- wurtzite GaN with Li on 8.33% of the cation sites and Ti on 16.7% of the cation sites, stress-free, one quasi-random Ga36Ti8Li4N48 cell: DFT-LDA (remark: not checked against measurements) c-axis longitudinal speed of sound under open-circuit conditions 7.47 km/s
- wurtzite-type AlN containing 2.08 at.% substitutional arsenic on an anion basis, Al₄₈N₄₇As periodic cell, no epitaxial constraint, relaxed lattice: DFT-LDA c-axis longitudinal speed of sound under open-circuit conditions 10.75 km/s
- wurtzite ZnO with 8.33% Li and 8.33% Y on the cation sublattice, no applied stress, one SQS realization with cell contents Zn₄₀Li₄Y₄O₄₈: DFT (r2SCAN) (remark: not checked against measurements) c-axis longitudinal speed of sound under open-circuit conditions 5.81 km/s
- wurtzite GaN with 4.17% Ca and 4.17% Sn on the cation sublattice, no applied stress, one SQS realization with cell contents Ga₄₄Ca₂Sn₂N₄₈: r²SCAN+rVV10 (remark: not checked against measurements) c-axis longitudinal speed of sound under open-circuit conditions 7.82 km/s
- wurtzite GaN with 25% Be and 25% Ge on the cation sublattice, no applied stress, one SQS realization with cell contents Ga₂₄Be₁₂Ge₁₂N₄₈: DFT (PBEsol) (remark: not checked against measurements) c-axis longitudinal speed of sound under open-circuit conditions 8.41 km/s
- wurtzite GaN with 16.7% Ca and 16.7% Si on the cation sublattice, (0001) film, εxx = εyy = 0%, single SQS cell (Ga₃₂Ca₈Si₈N₄₈): DFT-LDA (remark: not checked against measurements) c-axis longitudinal speed of sound under open-circuit conditions 7.61 km/s
- wurtzite GaN with Ca on 8.33% of the cation sites and Si on 8.33% of the cation sites, (0001) film at 0% biaxial strain, one quasi-random Ga40Ca4Si4N48 cell: DFT (PBEsol) (remark: not checked against measurements) c-axis longitudinal speed of sound under open-circuit conditions 7.70 km/s
- wurtzite ZnO with Ce on 4.17% of the cation sites and compensating vacancies on 4.17% of the cation sites, stress-free, one quasi-random Zn44Ce2O48 cell: r²SCAN+rVV10 (remark: not checked against measurements) c-axis longitudinal speed of sound under open-circuit conditions 6.25 km/s